Computed values

* zinc-blende SiGe, point defect Cu(Si), ordered alloy, charge state -3: DFT (r2SCAN) (remark: such values missed their lab check; one k-point can split like atoms by about 0.3 eV; the frozen core may make Si's shifts 10 to 20% too large) average change in silicon 2p binding energy from its perfect-crystal value for 11 atoms 3.9 Å from the defect center (initial-state approximation) -0.86 eV
* H-covered Ge(111) with one adatom bound to each topmost Ge, etch step (*Ge)SiI3 + HCl(g) → *GeH + SiI3Cl(g) (HCl breaking the last Si-Ge back bond), A_cell = 1.25 nm²: rev-vdW-DF2//r2SCAN+rVV10 (remark: not checked against measurements) reactant adsorption energy (negative if bound) -0.24 eV, ΔE (separated reactants → separated products) -0.04 eV, E(adsorbed products) − E(separated reactants) -0.44 eV, desorption energy of the gas-phase product 0.40 eV
* the transition state of the gas-phase abstraction Ti(CH3CH(CH3)O)4 + H → Ti(CH3CH(CH2)O)(CH3CH(CH3)O)3 + H2, doublet path: ωB97X-D3(BJ) abs(ν_imag) 1304 cm⁻¹, Hirshfeld charge of the first reactant fragment 0.01 e, Nα − Nβ on the first reactant fragment 0.65
* missing O atom near the interface of amorphous ZrO2 with amorphous SiO2, at a depth of 3.0 Å in amorphous ZrO2 from interface 2, 4-fold coordinated by Zr: hybrid DFT (HSE06) (remark: one site in one model; one charge is only metastable; the glass itself may hold the carrier; a lower structure may be missing; this method missed its lab check) (+2/+1) charge transition level above the VBM of amorphous ZrO2 5.25 eV, Ec − E(+2/+1), amorphous ZrO2 -0.19 eV, (+2/+1) charge transition level above the VBM of amorphous SiO2 5.76 eV, Ec − E(+2/+1), amorphous SiO2 1.71 eV
* Ta substituting for Ni at the Σ9 (221)[1-10] symmetric tilt grain boundary in CsCl-type NiAl, substituting for Ni 1.3 Å from the boundary plane, one solute atom per 0.74 nm²: DFT (r2SCAN) (remark: not checked against measurements) E_seg relative to a substitutional site in bulk NiAl (negative if bound) -0.30 eV
* clean hexagonal La2O3(0001), ordered monolayer of the carboxylic acid C19H38O2 (R-COOH → RCOO* + H*, R = octadecyl, H* on a surface anion): BEEF-vdW on rev-vdW-DF2 geometries (remark: not checked against measurements; a small difference, which magnifies errors; at one density or more, includes a rearrangement of the surface) incremental reaction energy per added molecule (2.99 → 3.74 nm⁻², negative if exothermic) -2.5 eV, incremental reaction energy per added molecule (3.74 → 4.99 nm⁻², negative if exothermic) 2.2 eV
* clean (0001) surface of cobalt, adsorbed product of the step GaMe3 → GaMe2* + Me*, surface coverage 1.19 nm⁻²: r2SCAN on r2SCAN+rVV10 geometries (remark: the product may have lower forms) work function of the adsorbate-covered surface 4.15 eV
* the reaction SiH3N(CH3)2* → SiH2N(CH3)2* + H* on Si-terminated TaSi2(10-12) precovered with 7.9 Br per nm², 1.53 nm² cell: optB88-vdW//rev-vdW-DF2 (remark: the same calculation in rev-vdW-DF2 missed its lab check on clean surfaces' barriers; the surface itself rearranges; an adsorbed state may be short-lived; it may split as it lands; the layer has a lower arrangement that the search missed; the layer rearranges into a higher form than its reference, and a lower one may exist; may include a further rebuilding of the surface) barrier height from the adsorbed reactant to the transition state 1.53 eV